Q: What does PET-MAD-S 1.6 (machine-learned potential) give for As$_2$PPd$_4$SbSr$_2$ (P4mm) (+0.8% (100) biaxial strain)?
A: The strain energy E$_s$ is 1.236 meV/atom and the avg. in-plane stress (+ = tension) is 1.199 GPa.

Q: What does rev-vdW-DF2 give for AlN$_4$Sc$_2$Y (P1) (P1 ordering, 58% unlike pairs)?
A: The electron band mass is 0.27 m_0.

Q: What does DFT-PBE give for CuNi$_5$Se$_6$ (R-3)?
A: The formation energy is -0.22 eV/atom.

Q: What does DFT-PBEsol give for CuNi$_2$O$_3$ (I4/mmm)?
A: The magnetic moment is 0.53 Bohr magnetons per atom.

Q: What does DFT-PBEsol give for F$_2$H$_2$InLi (R3m) (under 8 GPa pressure)?
A: The electron band mass is 0.46 m_0.

Task: estimate the PBE+D3(BJ) result for Br$_4$MgZn (P2/m) (lattice parameters set to MgZnCl$_4$ values) (remark: without LO-TO splitting).
Answer: highest-frequency Γ mode without LO–TO splitting 326 1/cm

Task: estimate the DFT-PBE result for B$_8$CrMo (C2/m) (+1% (010) biaxial strain).
Answer: electronic density of states near the Fermi level (within about 0.2 eV) 0.098 states/eV per atom

Q: What does optB88-vdW+U give for rutile niobium dioxide (P4$_2$/mnm)?
A: The computed bandgap energy is 0.00 eV.
When NbO2 (I41/a) is measured, the band gap is 0.88 eV.